First-principles data

Ru(CO)₃* on O-precovered Ru(0001), 7.9 O nm⁻², periodic surface cell of 1.02 square nanometres
functional: rev-vdW-DF2
remark: this method missed its lab check on clean surfaces
formation energy ΔEf with respect to solid ruthenium and gaseous CH₄, H₂O and H₂: 5.12 eV
weakening of adsorption relative to the clean surface (positive if weaker): 1.48 eV